Calculated properties

Task: estimate the DFT-r2SCAN result for monoclinic Li₆NIBr₂ [No. 12].
Answer: hole band mass in a direction inclined at 3° to [100] 2.0 m0, effective hole mass parallel to b 7.7 m0 and effective hole mass along a direction tilted 3° from the normal to the a–b plane 16 m0

Q: What does DFT-r2SCAN give for hexagonal NaC₃O₃N₃H₃Cl [No. 194]?
A: The mh* along c is 1.1 m0.

Q: What does DFT-r2SCAN give for tetragonal Fr₃AmF₈ [No. 139]?
A: The mh* (ab plane) is 26 m0 and the mh* along c is 6.0 m0.

Q: What does r2SCAN+U+rVV10 give for trigonal AgBiMnCl₆ [No. 163]?
A: The mh* (ab plane) is 4.2 m0 and the mh* along c is 2.0 m0.